Calculated properties

Calculations on substitutional molybdenum on the boron site in monoclinic Al₇BN₈ (space group Cm) (ordered alloy) with DD-RSH-CAM yield a zero-phonon line for hole capture in charge state 0 of 3.72 eV, a relaxation energy for hole capture in charge state 0 of 0.86 eV, an avg. phonon energy (h⁺ capture at q = 0) of 85 meV, a lower-bound Huang-Rhys factor for capture of a hole by the defect with charge 0 of 10.1, a classical barrier for nonradiative hole capture in charge state 0 of 2.38 eV and an emission peak energy for radiative hole capture in charge state 0 of 2.86 eV.

Calculations on the reaction MoCp2H2 → MoC10H10* + H* + H* (in which further bonds part too; MoCp2H2 = bis(cyclopentadienyl)dihydridomolybdenum) on clean W(110) (1.13 nm² supercell) with optB88-vdW//r2SCAN+rVV10 (remark: not checked against measurements; other bonds change too; the path is probably at a poor site) yield a final-state energy with products adsorbed, relative to reactants at infinite separation of -3.67 eV.

With ωB97X-D3(BJ), we obtain for the reactant complex of the gas-phase protolysis WH2Cp2 + HCl → WHCp2Cl + H2 (singlet state) a d(W–H) for the bond broken by the reaction of 1.71 Å, a bond order (Mayer) of the W–H bond broken on going from reactants to products of 0.85, a d(H–Cl) for the bond broken by the reaction of 1.32 Å, a bond order (Mayer) of the H–Cl bond broken on going from reactants to products of 0.86, a separation of the tungsten and chlorine atoms between which the reaction forms a bond of 3.94 Å and a W–Cl Mayer BO (bond made in the reaction) of 0.05.

Calculations on one Xe atom in BPSG (Si₂₈B₆P₄O₇₅ model, Si:B:P = 14:3:2) (energetically preferred site in one glass model, centered 2.95 Å from the nearest atom of the unperturbed network, closest approach Xe–O at 3.20 Å) with r2SCAN+rVV10 (remark: not checked against measurements; the glass is a bond-switching model) yield an E_sol (vs. free gas, < 0 if bound) of -0.13 eV and a ZPE term in the dissolution energy of 0.01 eV.

Calculations on the reaction N-[C2H6ClSi]* + Hf(NMe2)4 → N-Hf(NMe2)3* + [C2H6ClSi]NMe2 (Hf(NMe2)4 = tetrakis(dimethylamido)hafnium) at a full inhibitor layer of dichlorodimethylsilane (bound by SiMe2Cl2 + H* → SiC2H6Cl* + HCl; 2.6 per nm²) on amorphous Si3N4 with 4.3 NH2 and 4.3 NH per nm² (1.16 nm² cell, gas at 10 Pa) with transition-state theory on optB88-vdW//r2SCAN+rVV10 (remark: not checked against measurements; from a constrained structure, not a true saddle; its edge-sharing tetrahedra may be unusually reactive; one patch of a glass that a learned potential made; the slab has a lower form; with estimated vibrations) yield a common logarithm of the forward reaction rate coefficient (per second, from the adsorbed state) at 250 °C of -36.8.

With transition-state theory on PBEsol, we obtain for an individual Cu adatom on Cu(100) with a 25% monolayer coverage of Cl (remark: not checked against measurements; the added element's arrangement is assumed; the prefactor is assumed, and may be tenfold off) an adatom hop rate per path along the easy diffusion direction at 25 °C of 9.1e+07 s⁻¹, an adatom hop rate per path along the easy diffusion direction at 100 °C of 1.1e+09 s⁻¹, an adatom hop rate per path along the easy diffusion direction at 250 °C of 1.9e+10 s⁻¹ and an adatom hop rate per path along the easy diffusion direction at 400 °C of 1e+11 s⁻¹.

Calculations on an extra Ru atom in fluorosilicate glass (SiOF) with 7% F (q = +1, E_F = E_g/2 above the VBM, average of the lowest-energy sites of all cells) with HSE06 on r2SCAN geometries (remark: not checked against measurements; the glass is a bond-switching model) yield a solution energy (atomic Ru reference) of -1.49 eV.

With HSE06 on r2SCAN+rVV10 geometries, we obtain for an M-phase (P21/c) HfO₂ (100) film with 6 layers of metal ions and vacuum on both sides (1×2 in-plane supercell, unpassivated) (remark: this method missed its lab check; the k-mesh can miss a band edge) a depth of the bulk valence band maximum below the average of the two surface vacuum levels of 8.67 eV.

With r2SCAN+rVV10, we obtain for the reaction NMe3 → C3H8N* + H* (by C-H scission, with the H going to the surface's N; NMe3 = trimethylamine) on bare TiN(100) (1.16 nm² cell) a length of the new H-N bond in the product of 1.04 Å.

Calculations on the reaction [C6H15O3Si]* + Hf(OtBu)4 → OtBu* + [C6H15O3Si]Hf(OtBu)3* (Hf(OtBu)4 = tetrakis(tert-butoxo)hafnium) at a full inhibitor layer of trimethoxy(propyl)silane (bound by Si(nPr)(OMe)3 → SiC6H15O3* + ½ H2; 1.9 per nm²), less one molecule per cell, on clean Ru(0001) (1.57 nm² supercell) with rev-vdW-DF2//r2SCAN+rVV10 (remark: not checked against measurements; other bonds change too) yield a final-state energy with products adsorbed, relative to reactants at infinite separation of -1.50 eV.

Calculations on an ordered monolayer of the phosphonic acid C8H19O3P (R-PO(OH)2 → RPO3H* + H*, R = octyl, H* on a surface anion) on clean monoclinic ZrO₂(1̄11) (grafting density 4.51 molecules/nm², 2 per simulation cell) with rev-vdW-DF2 (remark: this kind of calculation missed its lab check; such tilts were far too large; a proton has passed between the heads, so the equation gives their average form) yield an avg. tail tilt vs. surface normal of 17 deg.

Calculations on the replacement of H₂O in [PtCl₄(H₂O)₂] by Cl⁻ to form [PtCl₅(H₂O)]⁻ in aqueous solution with ωB97M-V/SMD//B3LYP-D4 with no outer waters (remark: this method missed its lab check; the method's mean absolute error on like measurements is 8.1 log units) yield a binding constant expressed as log10 K at 25 °C of 12.7 and a standard reaction Gibbs energy at 25 °C of -72.8 kJ/mol.

With ωB97M-V without VV10//ωB97X-D3(BJ), we obtain for gaseous AlMe2(SMe) (name: (methanethiolato)dimethylaluminium) an electric dipole moment of 1.64 D.

Calculations on an O atom (bonded to 2 In and 1 Ga; 3.80 Å from the defect) at interstitial H (charge +1; as a hydroxyl; nearest metals Ga at 2.4 Å, In at 2.7 Å, In at 2.7 Å, Ga at 2.9 Å and Ga at 3.1 Å) in amorphous oxide with a metal composition of In:Ga:Zn = 4:1:1 with LAK on r2SCAN geometries (remark: such values missed their lab check; a learned potential made the glass) yield a C_Q (e²qQ/h) of ¹⁷O of 4.65 MHz.

Calculations on bis(ethylbenzene)molybdenum adsorbed on a full inhibitor layer of trimethoxy(propyl)silane (bound by Si(nPr)(OMe)3 + H* → SiC5H13O2* + CH4O; 2.8 per nm²) on amorphous SiO₂ with 4.1 OH per 100 Å² of surface (1.45 nm² supercell) with transition-state theory on optB88-vdW//r2SCAN+rVV10 (remark: not checked against measurements; one patch of a glass that a learned potential made; the slab has a lower form; with estimated vibrations) yield an activation energy for molecular desorption from the Arrhenius equation at 250 °C of 0.85 eV, a decadic logarithm of the molecular desorption rate constant in s⁻¹ at 150 °C of 8.3, a decadic logarithm of the molecular desorption rate constant in s⁻¹ at 250 °C of 10.3 and a decadic logarithm of the molecular desorption rate constant in s⁻¹ at 350 °C of 11.6.

Calculations on a defect pair of substitutional boron on the carbon site and substitutional boron on the carbon site in 4H-SiC (space group P6₃mc) (4H polytype, charge -1, spin 1/2, on the quasi-cubic site of C and the quasi-cubic site of C, about Cs symmetry, nucleus: Si with 3 C at 1.88 to 1.91 Å and 1 B at 1.96 Å, 1.96 Å from the atom with the most spin, mean of 2 alike) with PBEsol on HSE06 geometries yield a N↑ − N↓ in the atom's Voronoi cell of 0.058 electrons.